According to r2SCAN+rVV10, Zr$_{3}$P$_{4}$S$_{10}$ [C2/m] (spin-restricted) has a calculated smallest direct band-gap energy E$_{g}$,dir of 0.51 eV.

At the r2SCAN level, AgNiPd3Se4 [P21] shows a density of 8.14 g/cm^3, a decomposition energy ΔE$_{d}$ (compound minus competing phases) of 52 meV per atom, an energy of cohesion of 3.61 eV per atom and a density of states at the Fermi energy of 0.46 per eV per atom.

At the r2SCAN level, In$_{3}$WO$_{6}$ [P2/m] shows a calculated electronic band gap of 0.00 eV.

At the r2SCAN level, BaAu$_{2}$GeS$_{4}$ [Pban] shows an incompressibility of 30 GPa.

According to r2SCAN+rVV10, ordered Hf$_{0.5}$Ti$_{0.5}$S$_{3}$ [P-1] has a calculated smallest direct band-gap energy E$_{g}$,dir of 0.90 eV.

According to r2SCAN, ZrCo$_{5}$Rh$_{4}$ [P4/m] has a net spin moment of 1.21 μB/atom.

According to r2SCAN+rVV10, LiGeSe [P-3m1] has a net spin moment of 0.00 μB/atom.

According to r2SCAN, Sc$_{3}$N [P6$_{3}$22] has an incompressibility of 92 GPa.